1. GaAl5P3As3 (P3m1), O substituting for P (site 1 of 3), 1 in 9: DFT-PBEsol (remark: doubtful) net spin moment of the cell 0.250 μB, largest spin moment on one atom 0.027 μB
2. MnAlO$_3$ (P$\bar{1}$), Zn$_\text{Mn}$, 1/6 substitution: DFT-PBE net spin moment of the cell 3 μB, largest spin moment on one atom 3.122 μB
3. anatase-type tin(IV) oxide (I4$_1$/amd), neutral V$_\text{Sn}$, 30-atom supercell: DFT-PBE net spin moment of the cell 3.999 μB, largest spin moment on one atom 0.526 μB
4. ordered In$_{0.25}$Ga$_{0.75}$Se$_{0.75}$S$_{0.25}$ (P3m1), As$_\text{Se}$ (site 1 of 3), 1/12 substitution: PBE+D3 (remark: doubtful: the moment doesn't fit the electron count, so bands are partly filled on this k-mesh) net spin moment of the cell 0.544 μB, largest spin moment on one atom 0.090 μB
5. BN (P-6m2), neutral N vacancy (site 2 of 2), under -3% of biaxial strain in the (0001) plane, 36-atom cell: rev-vdW-DF2 net spin moment of the cell 0.999 μB, largest spin moment on one atom 0.093 μB
6. tuite (Ca$_3$P$_2$O$_8$), Si$_\text{P}$, Si doping level: 25%: PW91 net spin moment of the cell 1 μB, largest spin moment on one atom 0.257 μB
7. ordered WS$_{1.5}$Se$_{0.5}$ (R3m), Cl$_\text{S}$ (site 1 of 3), 1/12 substitution: PBE+D3(BJ) (remark: doubtful) net spin moment of the cell 0.238 μB, largest spin moment on one atom 0.042 μB
8. double perovskite cesium sodium yttrium fluoride, neutral V$_\text{Cs}$, 30-atom supercell: DFT-PBE net spin moment of the cell 1 μB, largest spin moment on one atom 0.076 μB
9. Cd$_2$Sn$_3$O$_8$ (C2/m), neutral Cd$_\text{Sn}$ (site 2 of 2), 26-atom supercell: MS2 net spin moment of the cell 2 μB, largest spin moment on one atom 0.245 μB
10. YZnAsO (P4/nmm), neutral Y$_\text{Zn}$, 32-atom supercell: DFT-PBE (remark: doubtful) net spin moment of the cell 0.189 μB, largest spin moment on one atom 0.031 μB
11. Al$_6$As$_3$SbP$_2$ (Cm), neutral V$_\text{Al}$ (site 1 of 4), 36-atom supercell: DFT-PBE (remark: doubtful) net spin moment of the cell 0.330 μB, largest spin moment on one atom 0.130 μB
12. Ga$_3$NO$_3$ (R$\bar{3}$m), neutral V$_\text{Ga}$ (next to 6 O), 28-atom supercell: DFT-PBE (remark: doubtful) net spin moment of the cell 0.250 μB, largest spin moment on one atom 0.060 μB